Calculated properties

* LiCuHPS4 (P1): DFT (LDA) (remark: doubtful: it includes the strain energy of another functional's geometry) E_mix (ref. Cu2HPS4 and Li2HPS4, both P1) 6.841 meV per atom